We ran r²SCAN on B6 Mg2 Ti1 (#191) and found that its formation enthalpy is -0.5 eV per atom.
When Ba2Sr3Ge2N6 (C2/c) is calculated with HSE06, the net magnetic moment μ is 0.0 Bohr magnetons per atom.